Compound & Space group & Theory & Remark & net spin moment [μB per atom] \\
\hline
HfSnO4 & Cmmm & DFT-HSE06 & - & 0.00 \\
Pt2NiGe & Fmmm & DFT-r2SCAN & - & 0.00 \\
trigonal Li$_2$TeCl$_6$ & P321 & r2SCAN+rVV10 & - & 0.00 \\
body-centered tetragonal NbO$_2$ & I4$_1$/a & DFT-HSE06 & - & 0.00 \\
monoclinic Ag$_2$ZnSiTeSe$_3$ & Cm & r2SCAN+rVV10 & - & 0.00 \\
hexagonal Fe$_3$GaGe$_2$ & P6/mmm & DFT-r2SCAN & - & 0.00 \\
monoclinic ordered Cd$_{0.125}$Zn$_{0.875}$O & Cm & DFT-r2SCAN & - & 0.00 \\
trigonal Sr$_4$Ta$_2$O$_9$ & P$\bar{3}$c1 & DFT-r2SCAN & - & 0.00 \\
Rb2SeCl4 & P4/mmm & DFT-r2SCAN & - & 0.00 \\
rhombohedral NiSnO$_3$ & R$\bar{3}$ & r2SCAN+U & - & 0.00 \\
Ni2Ge3O8 & C2/m & DFT-HSE06 & - & 0.00 \\
orthorhombic BiSnSe$_2$I & Pnma & r2SCAN+rVV10 & - & 0.00 \\
Be2SeS & P-4m2 & r2SCAN+rVV10 & - & 0.00 \\
LiSmSe2 & I41/amd & r2SCAN+rVV10 & 4f moments left out & 0.00 \\
monoclinic KCa$_7$V$_8$O$_{16}$ & C2 & DFT-HSE06 & - & 0.16 \\
tetragonal BaCa$_{26}$(O$_2$)$_{27}$ & I4/mmm & DFT-r2SCAN & - & 0.00 \\